Computed values

thermal ALD of Ir on Ir(100) from Ir(acac)3, then SiH4, doses: 10 Pa for 2 s then 100 Pa for 10 s, with 5 s purges, acac: acetylacetonate
functional: a mean-field microkinetic model on r2SCAN+rVV10//rev-vdW-DF2 (worse than guessing on published processes)
remark: this model missed its lab check; the model has no sink for the precursor's carbon, so any that stays limits growth; saturation is unsure, as dense layers rebuild the surface; no growth of Ir, with solid SiO2 favoured; that may be false, as this functional puts deposition too far uphill
net GPC (Ir, 100 °C): 0.00 atoms/nm²